DFT results

Formula; Space group; Case; Functional; Result
TiW; Cmmm; +1.2% uniaxial deformation along [001]; EAM (force field); average volume per atom 17 Å³ per atom
AuInTeSe; R3m; -; PET-OMAD-S (machine-learned potential); frequency of the lowest Γ-point optical mode (negative values denote imaginary frequencies) 46.18 1/cm